Computed values

crystal & theory & mean E$_{B}$(Se 3d5/2) with the core hole included [eV] & site-to-site spread in Se 3d5/2 binding energy (max − min) [eV] \\
\hline
β-Se$_{2}$Br$_{2}$ & r²SCAN, with a core hole & 54.78 & 0.07 \\